DFT results

| formula | system | functional | remark | Si-H bond length within the adsorbate [Å] |
|---|---|---|---|---|
| SiH4 on Br-covered, Si-terminated TiSi2(111) (C54 phase, Br coverage 8.8 nm⁻²) | A = 1.36 nm² | rev-vdW-DF2 | the surface itself rearranges; the layer rearranges into a lower form than its reference; the layer has a lower arrangement that the search missed; the search may have missed a lower arrangement of the layer; may include a further rebuilding of the surface; the layer is metastable | 1.49 |